Computed values

| Crystal | Space group | Method | Result |
|---|---|---|---|
| Mg17Ni8Al8SiO17 | P4/mmm | DFT (r2SCAN) | density 4.47 g/cm³; energy above competing phases 47 meV/atom; cohesive energy 5.05 eV/atom; states at Fermi level 0.13 per eV per atom |
| CuFFeO5Te | Pna2_1 | r2SCAN+U | density 5.86 g/cm³; energy above competing phases 16 meV/atom |
| Ag2Fe5NaS9 | P2_1 | DFT (r2SCAN) | density 3.65 g/cm³; energy above competing phases 35 meV/atom; cohesive energy 3.89 eV/atom |
| Co2NbW | Pbcm | DFT (r2SCAN) | density 11.62 g/cm³; energy above competing phases 58 meV/atom; cohesive energy 5.97 eV/atom; states at Fermi level 0.56 per eV per atom |